DFT results

A Mo atom (in ClMo; bonded to Cl, and to 3 Ta of the surface) of reacted MoO2Cl2 (split into ClMo (on Ta), 2 × O (on Ta) and Cl (on Ta)) on bare θ-TaN(0001), ending in Ta (coverage 1.12 per nm²) was studied in r²SCAN ΔSCF on r²SCAN+rVV10 geometries (remark: its lab check passed, but had no case like this; the surface is metastable, as it has a lower form; its calibration, in a metal, may not carry over; other products may be lower; less sure for a transition metal in a compound), where its Mo 3d5/2 binding energy (referenced to the Fermi level, calibrated to one measured line) equals 227.06 eV.
Within PBEsol ΔSCF on r²SCAN+rVV10 geometries, a surface Mo atom (bonded to 2 O and 10 Mo, and to O of the adsorbate; 1.1 Å below the adsorbate-free surface's top heavy atom) beside intact adsorbed MoOCl4 on Mo(110)-(2×1) with 0.5 ML of O in threefold hollow sites (surface coverage 0.89 nm⁻²) (remark: its lab check passed, but had no case like this; partly dissociated, with a bond stretched by over 18%; at best metastable, as a reacted form is lower) is found to have a Mo 3d5/2 binding energy (referenced to the Fermi level, calibrated to one measured line) of 228.38 eV and a binding energy offset of the molybdenum 3d5/2 photoemission peak from the substrate's own peak of 0.49 eV.
Within LAK ΔSCF on r²SCAN geometries, a Mo atom (bonded to 1 H at 1.81 Å and 10 Mo at 2.61 to 3.28 Å; bonded to the added H; in the electrode's outer plane) at interstitial H (1.6 Å into the monoclinic HfO2(010) from the electrode's outer plane) in a stack of Mo(110)/m-HfO2(010)/Mo(110) stack with 5.6 extra O atoms per nm² (remark: atoms' shifts narrowly missed their lab check; one small model of the interface) is found to have a Mo 3d5/2 BE (vs. EF, calibrated to one measured line) of 227.90 eV and a Mo 3d CLS vs. the average BE in the defect-free electrode interior of -0.29 eV.
A Mo atom (in Cl4Mo; bonded to 4 Cl, and to O and 2 Ir of the surface) of reacted MoCl5 (split into Cl4Mo (on Ir and O) and Cl (on Ir)) on Ir(111), with a quarter layer of O in fcc hollows (2×2) (coverage 0.98 per nm²) was studied in RPBE ΔSCF on r²SCAN+rVV10 geometries (remark: its lab check passed, but had no case like this; its calibration, in a metal, may not carry over; other products may be lower; less sure for a transition metal in a compound), where its Mo 3d5/2 binding energy (referenced to the Fermi level, calibrated to one measured line) equals 229.26 eV.